First-principles data

| compound | space group | system | functional | remark | A<sub>iso</sub>(¹³C) [MHz] | ¹³C anisotropic hyperfine parameter b (A∥ = a + 2b) [MHz] | net spin within the atom's Voronoi cell [electrons] |
|---|---|---|---|---|---|---|---|
| 4H-silicon carbide | P6<sub>3</sub>mc | Co substituting for Si, 4H polytype, charge 0, spin 1/2, on the hexagonal site of Si, about Cs symmetry, nucleus: C with 3 Si at 1.85 Å and 1 Co at 1.96 Å, 1.96 Å from the atom with the most spin | PBEsol on HSE06 geometries | may be spin-contaminated | 36.2 | 12.7 | 0.134 |